Computed values

When tin on the gallium site in ordered In$_{0.75}$Ga$_{0.25}$Bi in P-43m (1/4 substitution) is calculated with r²SCAN, the electronic density of states near the Fermi level (within about 0.4 eV) is 0.421 states/eV per atom.
We ran HSE06 on a neutral yttrium vacancy (site 2 of 3) in Y$_{5}$RhAu$_{4}$ in P4/mmm (40-atom supercell, elemental reference states) (remark: doubtful: it includes the strain energy of another functional's geometry) and found that its defect formation energy is 2.59 eV.
We ran LDA on the (110) surface of PdCrO4 in I41md (4.5 Å film) and found that its magnetic moment per atom is 0.00 Bohr magnetons per atom.
We ran r²SCAN on the Tl$_{3}$OAt(11-20) surface in P6$_{3}$/mmc (film 10.8 angstroms in thickness) and found that its surface formation energy is 0.15 J/m^2.